Calculated properties

cubic HfO2 [Fm-3m] by GGA-PBEsol => E − E(Pca21) 48.03 meV atom⁻¹